glassy phosphosilicate network of composition Si32P4O74 with 0.125 P atoms per Si, one HCl molecule, saddle point at the diffusion bottleneck in one simulation cell, ring of 9 Si + 1 P + 10 O, center 2.23 Å from the nearest unperturbed host atom, closest contact d(H–O) = 2.14 Å by r2SCAN+rVV10 (remark: the glass is a bond-switching model; for the intact gas, which may also react with the glass) -> harmonic wavenumber of the guest with the glass held still (highest mode) 2870 cm-1, harmonic wavenumber of the guest with the glass held still (2nd highest mode) 580 cm-1, harmonic wavenumber of the guest with the glass held still (3rd highest mode) 380 cm-1, harmonic wavenumber of the guest with the glass held still (4th highest mode) 250 cm-1, harmonic wavenumber of the guest with the glass held still (5th highest mode) 180 cm-1
densified amorphous SiO2, one CO2 molecule, at one cell's bottleneck, in a ring of 8 Si and 8 O atoms, centred 2.11 Å from the nearest atom of the undisturbed glass, closest contact C to O 2.43 Å, at the transition state by r2SCAN+rVV10 (remark: the glass is a bond-switching model; a lower path may be missing) -> harmonic wavenumber of the guest with the glass held still (7th highest mode) 250 cm-1, harmonic wavenumber of the guest with the glass held still (8th highest mode) 200 cm-1
a-C:H with a hydrogen content of 36 at.% (simulation cell C96H54), one H2O molecule, at one cell's bottleneck, in a ring of 28 C atoms, centred 1.41 Å from the nearest atom of the undisturbed glass, closest contact H to C 1.91 Å, at the transition state by r2SCAN+rVV10 (remark: the glass is a bond-switching model; for the intact gas, which may also react with the glass) -> harmonic wavenumber of the guest with the glass held still (highest mode) 3770 cm-1, harmonic wavenumber of the guest with the glass held still (2nd highest mode) 3560 cm-1, harmonic wavenumber of the guest with the glass held still (3rd highest mode) 1590 cm-1, harmonic wavenumber of the guest with the glass held still (4th highest mode) 580 cm-1, harmonic wavenumber of the guest with the glass held still (5th highest mode) 400 cm-1, harmonic wavenumber of the guest with the glass held still (6th highest mode) 330 cm-1
amorphous organosilicate dielectric (SiCOH) with a CH2 bridge fraction of 0.25 (model composition Si32C16O48H32), one N2 molecule, guest stationary in the most stable position of one cell, its centre 3.25 Å from the nearest atom of the empty glass, nearest guest–host pair N–H at 2.98 Å by r2SCAN+rVV10 (remark: the glass is a bond-switching model) -> harmonic wavenumber of the guest with the glass held still (highest mode) 2490 cm-1, harmonic wavenumber of the guest with the glass held still (2nd highest mode) 60 cm-1, harmonic wavenumber of the guest with the glass held still (3rd highest mode) 40 cm-1, harmonic wavenumber of the guest with the glass held still (4th highest mode) 30 cm-1
B- and P-doped silica glass with B:P:Si = 3:2:14 (simulated as Si28B6P4O75), one HCl molecule, saddle-point configuration, bottleneck ring of one model cell (8 Si, 2 B, 1 P, 11 O), center-to-nearest-atom distance 1.31 Å in the undisturbed glass, minimum contact distance 2.19 Å (H···O) by r2SCAN+rVV10 (remark: the glass is a bond-switching model; for the intact gas, which may also react with the glass) -> harmonic wavenumber of the guest with the glass held still (highest mode) 2850 cm-1, harmonic wavenumber of the guest with the glass held still (2nd highest mode) 490 cm-1, harmonic wavenumber of the guest with the glass held still (3rd highest mode) 350 cm-1, harmonic wavenumber of the guest with the glass held still (4th highest mode) 210 cm-1, harmonic wavenumber of the guest with the glass held still (5th highest mode) 110 cm-1
a-SiOC (9 at.% C, H-free, Si42C10O64 supercell), one Xe atom, guest stationary in the most stable position of one cell, its centre 3.43 Å from the nearest atom of the empty glass, nearest guest–host pair Xe–O at 3.47 Å by r2SCAN+rVV10 (remark: the glass is a bond-switching model) -> harmonic wavenumber of the guest with the glass held still (highest mode) 60 cm-1, harmonic wavenumber of the guest with the glass held still (2nd highest mode) 30 cm-1, harmonic wavenumber of the guest with the glass held still (3rd highest mode) 20 cm-1
threefold-coordinated (sp²) amorphous BN, one He atom, at the TS in the bottleneck ring (8 B, 8 N) of one supercell, centered 2.03 Å from the nearest atom of the undistorted network, nearest contact 2.17 Å (He–B) by r2SCAN+rVV10 (remark: the glass is a bond-switching model) -> harmonic wavenumber of the guest with the glass held still (highest mode) 550 cm-1, harmonic wavenumber of the guest with the glass held still (2nd highest mode) 250 cm-1
hydrogenated amorphous silicon, with 10% H (modelled as H12Si108), one CO2 molecule, at one cell's lowest site, centred 2.11 Å from the nearest atom of the undisturbed glass, closest contact O to H 2.26 Å, at rest by r2SCAN+rVV10 (remark: a learned potential made the glass; for the intact gas, which may also react with the glass) -> harmonic wavenumber of the guest with the glass held still (7th highest mode) 150 cm-1, harmonic wavenumber of the guest with the glass held still (8th highest mode) 90 cm-1, harmonic wavenumber of the guest with the glass held still (9th highest mode) 80 cm-1